1. gas-phase reaction Ru(PhEt)(dmbd) → Ru(PhEt) + dmbd, PhEt: ethylbenzene, dmbd: 2,3-dimethylbutadiene: PBE0-D3(BJ) (remark: not checked against measurements) ΔH_diss(298 K) of the bond 353.8 kJ mol⁻¹, ΔrS(298 K, 1 bar) 216 J/(mol K)